{"formula": "monoclinic HfO2", "sg": "P21/c", "case": "P on O's site, on the O site with 3 Hf neighbours at a mean 2.08 Å, net spin 0 μB at charge +7 and 1 μB at charge +6", "xc": "r2SCAN meta-GGA", "remark": "it has rearranged away from the named sites; one charge is never the lowest (negative U); an unsure charge correction; such values missed their lab check", "PL band width W(0 K) for electron capture by the +7 state [eV]": 0.40}